Computed values

With r²SCAN, we obtain for Sn5GeSe12 (space group C2) a hole conductivity effective mass (directional harmonic mean) of 1.962 m0.
Calculations on monoclinic Ga5N3As2 (space group C2, #5) with r²SCAN yield a hole conductivity effective mass (directional harmonic mean) of 0.231 m0.